Q: What does PBEsol give for V₃Au₂ (I4/mmm)?
A: The incompressibility is 194 GPa.